Simulation summary

| Crystal | Symmetry | Case | Method | Calculated band gap Eg [eV] |
|---|---|---|---|---|
| trigonal NbV5 | P-3m1 | -1% strain applied along the [0001] axis | HLE17 | 0.00 |